First-principles data

rev-vdW-DF2 gives the reaction CH3OH* + I* → CH3O* + HI* on Mo(321) precovered with 5.4 I per nm² (simulation cell of 1.11 nm² in the surface plane) a transition-state O–H bond length for the bond being broken of 2.28 Å, a hydrogen-iodine distance in the activated complex (bond being formed) of 1.66 Å, a ν_imag of the transition state (magnitude, slab frozen) of 163 cm⁻¹, a net atomic Bader charges summed over the adsorbate in the transition state of -0.56 e and a zero-point energy correction to the forward activation energy of -0.14 eV.
r²SCAN gives an O atom (bonded to 3 In and 1 Ga; to 2 In and 1 Ga without the defect; 2.60 Å from the defect) at interstitial H (charge -1; as H on metal; nearest metals In at 1.9 Å, In at 2.0 Å, Ga at 3.2 Å, Ga at 3.2 Å and In at 3.5 Å) in indium gallium oxide (amorphous, 1 In per 2 Ga) (remark: not checked against measurements; a learned potential made the glass; usually not the lowest form at this charge; includes a lasting rearrangement of the glass; without the cell's charged background, about 0.2 eV higher per unit of positive charge; with the core hole its sign may differ) an initial-state oxygen 1s core-electron binding energy minus its mean value in the film without defects of 0.15 eV and an initial-state chemical shift of the O 1s XPS binding energy from the same atom's defect-free value of 0.36 eV.
harmonic transition-state theory on r2SCAN+rVV10//rev-vdW-DF2 predicts that the decomposition of Ti(CH3)Cl3* to Ti(CH2)Cl3* + H* over aluminum-terminated Al3Ti(110) with preadsorbed chlorine (10.0 atoms/nm²) (simulation cell of 1.4 nm² in the surface plane) (remark: the same calculation in rev-vdW-DF2 missed its lab check on clean surfaces' barriers; the surface itself rearranges; an adsorbed state may be short-lived; the layer has a lower arrangement that the search missed; the layer rearranges into a higher form than its reference, and a lower one may exist; may include a further rebuilding of the surface; a lower path may have been missed; may be too fast, as any rise to the separated fragments isn't counted) has a log₁₀ of the forward rate constant kf (s⁻¹) at 200 °C of -12.3, a log₁₀ of the forward rate constant kf (s⁻¹) at 300 °C of -8.2 and a log₁₀ of the forward rate constant kf (s⁻¹) at 400 °C of -5.3.
r2SCAN on r2SCAN+rVV10 geometries gives a surface O atom (bonded to 3 Zr, and to Zr of the adsorbate; 0.8 Å below the adsorbate-free surface's top heavy atom) beside the adsorbed product of the step O-Zr(C5H5)(NMe2)2* + O3 → O-Zr(C5H5)(NMe2)(NMeCH2-OOOH)* (earlier: ZrCp(NMe2)3 binds at O-H and loses NMe2 as HNMe2) on hydroxylated m-ZrO2(-111) at a bridging OH coverage of 4.5 nm⁻² (surface coverage 0.75 nm⁻²) (remark: the product may have lower forms) an O Bader charge (ground state) of -1.36 e and a QTAIM charge of O in the presence of the core hole, including the hole's charge of -0.84 e.
rev-vdW-DF2 gives the band of the skeletal bend at CH bonded to two C and Pt (mixed with the rock of CH2 bonded to C and Ru; antisymmetric Pt-C stretch of CH3 bonded to Pt; one mode per cell) at the reacting site after the step Pt(MeCp)Me3 → C9H15Pt* + H* (Pt(MeCp)Me3 dissociates at a C-H bond of the ring's methyl) on p(2×2)-O on Ru(0001) at a quarter monolayer in hcp hollows (lateral cell size 1.0 nm²) (remark: not checked against measurements; the product may have lower forms) an IR intensity per cell with the field normal to the surface of 0.4 km/mol.
GGA-PBEsol predicts that the band of the umbrella of CH3 bonded to Si (3 modes per cell) at the reacting site after the step O-H* + SiMe3(NMe2) → O-SiMe3* + HNMe2 on (OH + H)/GaAs(110) at full coverage (one OH atop each surface Ga, one H atop each surface As) (lateral cell size 1.4 nm²) (remark: not checked against measurements; the product may have lower forms) has an IR intensity per cell with the field normal to the surface of 14 km/mol.
HSE06 on r2SCAN geometries gives an In atom (bonded to 6 O at 2.12 to 2.31 Å) in amorphous 2:1:3 indium-gallium-zinc oxide (quenched structure 4, no defects) (remark: such values missed their lab check, which had only other elements; a learned potential made the glass; the sign means little, as η is near 1) a ¹¹⁵In nuclear quadrupole coupling constant (C_Q) of 177 MHz.
PBEsol + defect scattering theory gives the Zr vacancy next to N in an interstitial position in Zr3Al (space group Pm-3m, #221) (remark: not checked against measurements) a residual resistivity per atomic percent in the dilute limit of 48.8 μΩ cm per at.%.
rev-vdW-DF2 on r2SCAN+rVV10 geometries predicts that the reaction Ge-Ge + H2S → Ge-SH + H-Ge of one molecule with one Ge-Ge bond in GeSe (amorphous) (representative 2.6 Å Ge–Ge bond, attacked Ge with 3 Se + 1 Ge neighbours, leaving Ge with 2 Se + 1 Ge at 94° and 103° to the bond) (remark: not checked against measurements; a learned potential made the glass; other bonds change too) has an encounter complex energy relative to the infinitely separated molecule and glass of 0.72 eV.
r²SCAN predicts that In diffusion via vacancies in NbSi2 (space group P6_222, #180) (occupying the Si lattice site, associated with a missing Si atom) has a Bader atomic charge of indium in the transition-state configuration of 0.02 e, a magnetic moment of In at the transition state of 0 Bohr magnetons, a V_rel (saddle point) of 9.8 Å³, a minimum In-Si distance at the transition state of 2.64 Å and a minimum In-Nb distance at the transition state of 2.73 Å.
HSE06-D3(BJ)//r2SCAN+rVV10 predicts that the ligand transfer F* + Sn(acac)2 → acac* + SnF(acac), which hands acac to a top Al atom (originally bonded to 6 F) on α-AlF3(01-12) at its sixfold-coordinated site (lateral cell area of 1.92 nm²) (remark: not checked against measurements) has an adsorption energy of the reactant in the initial state, negative when bound of -1.65 eV, an E(adsorbed products) − E(separated reactants) of -3.70 eV and a net reaction energy including product desorption, relative to the separated reactants, for the lowest-energy surface form found of -1.45 eV.
HSE gives O interstitial near the Al2O3–Si(001) interface (interface 2, lower Si (001) face/Al2O3, 1.9 Å on the Si side, 2 Si coordination for charge 0, 2 Si coordination for charge -2) (remark: one site in one model; a metastable level; includes a wider rearrangement of the stack; its rebonding leaves an atom further out short of a bond; not converged with the cell's size; its depth differs with its charge; this method missed its lab check) a thermodynamic charge-state transition energy (-1/-2) from the top of the silicon valence band of 1.05 eV, an energy from the -1/-2 defect level up to the conduction band minimum of silicon of 0.08 eV, a (-1/-2) charge transition level above the VBM of amorphous Al2O3 of 4.47 eV and a conduction band minimum of amorphous Al2O3 minus the (-1/-2) charge transition level of 0.97 eV.
PBEsol on HSE06 geometries predicts that a Mg atom occupying an Al lattice site next to a B atom occupying an Al lattice site in wurtzite AlN (space group P6_3mc, #186) (charge 0, spin 1/2, about Cs symmetry, nucleus: N with 1 B at 1.47 Å, 2 Al at 1.90 to 1.91 Å and 1 Mg at 2.12 Å, 3.26 Å from the atom with the most spin) has an isotropic part of the nitrogen-14 hyperfine tensor of 1.73 MHz, a ¹⁴N anisotropic hyperfine constant b (A∥ = a + 2b) of 1.84 MHz and an integrated spin magnetization in the atom's Voronoi volume of 0.035 electrons.
LAK ΔSCF on r2SCAN geometries predicts that a Ga atom (neighbours O at 1.79, 1.84, 1.86 and 1.92 Å; nearest metal Ga at 2.86 Å; 3.55 Å from the defect) at an O vacancy (charge +2; the missing O was bonded to 3 Ga; nearest metals Ga at 2.0 Å, Ga at 2.5 Å, Ga at 3.1 Å, Ga at 3.5 Å and Ga at 3.5 Å) in gallium zinc oxide (amorphous, 2 Ga per 1 Zn) (remark: not checked against measurements; a learned potential made the glass; without the cell's charged background, about 0.2 eV higher per unit of positive charge) has a gallium 2p core-level binding energy minus its mean value in the film without defects of 0.10 eV.
r²SCAN gives a Zn atom (bonded to 4 O at 1.84 to 2.06 Å) in amorphous In-Zn oxide (In:Zn = 1:1) (defect-free, quenched sample 5) (remark: such values missed their lab check; a learned potential made the glass) a C_Q(⁶⁷Zn) of -27.6 MHz and a η (EFG) of 0.44.
r²SCAN gives an O atom (bonded to 3 Ga; to 3 Ga and 1 Zn without the defect; 2.78 Å from the defect) at an O vacancy (charge 0; the missing O was bonded to 3 Ga and 1 Zn; nearest metals Ga at 1.6 Å, Ga at 1.8 Å, Ga at 2.1 Å, Zn at 2.7 Å and Ga at 3.5 Å) in amorphous Ga-Zn oxide (Ga:Zn = 5:1) (remark: not checked against measurements; a learned potential made the glass; with the core hole its sign may differ) an initial-state oxygen 1s core-electron binding energy minus its mean value in the film without defects of -0.20 eV and an initial-state chemical shift of the O 1s XPS binding energy from the same atom's defect-free value of -0.30 eV.